DFT results

| crystal | case | theory | remark | nearest-neighbour distance from the molecule's C to surface Hf [Å] | q_Bader of the adsorbed molecule [e] |
|---|---|---|---|---|---|
| pristine amorphous HfO₂ | (1-ethyl-1,4-cyclohexadiene)(ethylbenzene)ruthenium adsorbed, in-plane cell area 1.19 nm² | r²SCAN+rVV10 | one patch of a glass that a learned potential made | 2.60 | 0.12 |